Simulation summary

At the WC level, CuAuSn [I4/mmm] shows a density of states within about 0.2 eV of the Fermi energy of 0.298 states/eV per atom.
According to LDA+SOC, shandite Ni₃Sn₂S₂ (ε = +2.4% along [0001], all other strain components zero) has a density of states within about 0.2 eV of the Fermi energy of 0.545 states/eV per atom.